{"formula": "Sc4As3Se", "sg": "#65", "xc": "SG4", "DOS near EF (about ±0.4 eV) [states/eV per atom]": 0.273}